Q: What does DFT-r2SCAN give for CuIn5Se4S4 (P-42m)?
A: The lattice thermal conductivity along a at 300 K by the Boltzmann equation in r2SCAN is 4.45 W/(m K), the lattice thermal conductivity along b at 300 K by the Boltzmann equation in r2SCAN is 4.45 W/(m K), the lattice thermal conductivity along c at 300 K by the Boltzmann equation in r2SCAN is 3.47 W/(m K), the free path beyond which half of the heat is carried at 300 K by the Boltzmann equation in r2SCAN is 72.9 nm, the mean lattice thermal conductivity with one isotope of each element at 300 K by the Boltzmann equation in r2SCAN is 4.16 W/(m K) and the share of the heat-carrying phonons' scattering that is by four-phonon collisions at 300 K by the Boltzmann equation in r2SCAN is 17.7 %.